DFT results

Task: estimate the PBE result for a nanosheet of AgGaBr4.
Answer: electron affinity χ 4.8 eV

Task: estimate the TPSS result for hexagonal TaLiS2 (P63/mmc, hexagonal).
Answer: computed minimum direct band gap 0.774 eV

Task: estimate the PBE result for monoclinic In4Al2N3As3 (Cm, monoclinic).
Answer: volume per atom 20 Å³ per atom

Task: estimate the LDA result for orthorhombic Li4MoFe3P4 (Amm2, orthorhombic) (-1% biaxial strain in the (100) plane).
Answer: magnetization M 0.2 μB/atom

Q: What does EAM (force field) give for orthorhombic Fe5Ni (Cmmm, orthorhombic)?
A: The volume per atom is 12 Å³ per atom.

Q: What does WC give for Ti2CSn MAX phase?
A: The N(E) within ~0.2 eV of E_F is 0.458 states/eV per atom.

Task: estimate the PBEsol result for tetragonal BaAl4 (I4/mmm, tetragonal) (+4.5% biaxial strain in the (001) plane, other dimensions held).
Answer: N(E) within ~0.2 eV of E_F 0.330 states/eV per atom, elastic strain energy 30.98 meV per atom and average of the two in-plane principal stresses (tension taken as positive) 4.288 GPa

Task: estimate the PBEsol result for orthorhombic PbHf3Se8 (Cmmm, orthorhombic) (-1.5% uniaxial strain along [010]).
Answer: volume per atom 27 Å³ per atom

Q: What does HSE06@PBE give for hexagonal GeC (P63mc, hexagonal) (on the lattice of SiC)?
A: The computed bandgap is 3.2 eV.

Task: estimate the PBE result for orthorhombic RuCoIrPtSi8 (Pmm2, orthorhombic) (-1.2% biaxial strain in the (001) plane).
Answer: N(E) within ~0.4 eV of E_F 0.368 states/eV per atom

Q: What does r2SCAN give for cubic LuIn3 (Pm-3m, cubic) (on the lattice of LaIn3)?
A: The nearest-neighbor distance averaged over all atoms is 3.370 Å and the mean Lu-site bond distance (CN = 12) is 3.370 Å.

Q: What does GLLB-SC give for a nanosheet of ordered GeSe0.5Te0.5 (+1.5% biaxial strain in its plane)?
A: The direction-averaged hole mass m_h (harmonic mean) is 0.244 m_0.

Q: What does PBEsol give for rhombohedral ScSbSe2Te (R3m, rhombohedral) (remark: doubtful: the gap is so narrow that the bands may be inverted)?
A: The CBM effective mass is 0.72 m_0.

Task: estimate the PBEsol result for AgCu2Ga (F-43m).
Answer: volume per atom 14 Å³ per atom

Q: What does EAM (force field) give for tetragonal MoAl2 (P4/mmm, tetragonal) (-1.5% biaxial strain in the (001) plane)?
A: The lowest optical phonon frequency at Γ (imaginary shown as negative) is -59.61 1/cm.

Task: estimate the PBE result for monoclinic Hf2TiCrN4 (P2/m, monoclinic) (+1.5% biaxial strain in the (100) plane).
Answer: cell length a 5.225 Å, lattice parameter b 3.183 Å, c-axis lattice parameter 5.506 Å, mass density 9.938 g/cc, nearest-neighbor distance averaged over all atoms 2.188 Å and minimum first-shell coordination distance d_min of N 2.169 Å

Q: What does PBE0@PBE give for tetragonal ordered Sn0.5Ge0.5S2 (I-4, tetragonal) (+1.6% uniaxial strain along [100])?
A: The computed bandgap is 3.8 eV.

Task: estimate the vdW-DF-C09 result for cubic Pt (Fm-3m, cubic).
Answer: K_0 279 GPa
In experiments on it, the bulk modulus is 278 GPa (compressibility).

Task: estimate the MS2 result for rhombohedral ordered In0.5Ga0.5N (R3m, rhombohedral).
Answer: volume per atom 13 Å³ per atom

Task: estimate the r2SCAN result for hexagonal NbSiC2 (P63mc, hexagonal).
Answer: lowest optical phonon frequency at Γ (imaginary shown as negative) 90.90 1/cm

Task: estimate the PBEsol result for cubic perovskite SrNbO3 (Pm-3m, cubic).
Answer: lowest optical phonon frequency at Γ (imaginary shown as negative) 92.75 1/cm

Task: estimate the SCAN result for rhombohedral Zr2Si3C5 (R3m, rhombohedral) (remark: doubtful: it includes the strain energy of another functional's geometry).
Answer: formation energy from the elements -0.1 eV per atom

Task: estimate the revTPSS result for tetragonal PbSnSTe (P4/mmm, tetragonal).
Answer: formation energy from the elements -0.3 eV per atom

Task: estimate the HSE06@PBE result for orthorhombic Zn3O2S (Imm2, orthorhombic) (at 6 GPa).
Answer: computed bandgap 1.8 eV